Calculated properties

HISS run on orthorhombic Mg2RhNiSb2 (#72), (010)-oriented surface, film thickness 12.4 Å finished: density of states N(E) averaged over approximately EF ± 0.2 eV = 0.342 states/eV per atom
r2SCAN+rVV10 run on monoclinic SnSbTe3 (#11), phosphorus incorporated on the antimony sublattice, 1/8 substitution finished: substitution energy E_sub = 0.79 eV
DFT-r2SCAN run on monoclinic InZr5N4 (#12) (remark: doubtful) finished: average volume per atom = 14.8 Å3/atom
DFT-PBEsol run on trigonal CoPt2Ni3 (#156) finished: minimum optical phonon frequency ω_min at the Γ point (imaginary modes negative) = 50.99 1/cm